MgSnO$_2$ [Imma], Imm2-ordered; r²SCAN+D3(BJ)-ATM; ΔE vs. Imma order -0.002 meV/atom